ordered PbS0.8Se0.2(001) surface (I4/m), 11.9 Å film
functional: r2SCAN meta-GGA
ionization potential: 4.64 eV

ordered ReS0.5Se1.5 (P-1), freestanding sheet, 1 layer
functional: HISS
ionization potential: 6.08 eV